When KNaBeGeCl6 (R3) (+2% biaxial strain in the (0001) plane) is calculated with DFT-PBEsol, the volume is 27.4 Å³ per atom.